bixbyite In2O3 [Ia-3], Ge on In's site, S6-symmetric In site, charge +1 by DFT-r2SCAN -> Ge–O interatomic distance (6 closest O neighbours) 1.96 Å, harmonic germanium–oxygen stretch constant for the 6 closest oxygen atoms 3.5 eV/Å²
α-Ga2O3, Ge substituting for Ga, q = +1 by DFT-r2SCAN -> Ge–O interatomic distance (3 closest O neighbours) 1.87 Å, harmonic germanium–oxygen stretch constant for the 3 closest oxygen atoms 9.2 eV/Å², germanium–oxygen separation for the 4th to 6th closest neighbouring oxygen atoms 1.98 Å, k_stretch(Ge–O) for the 4th–6th nearest O 3.1 eV/Å²